Simulation summary

Zn4In3MgCa2 (C222) was studied in r2SCAN+rVV10 (remark: doubtful: it includes the strain energy of another functional's geometry), where its energy of mixing ΔE_mix (reference states: CaMg2Zn2 and CaIn2Zn2, both in space group I4/mmm) equals -21.47 meV per atom.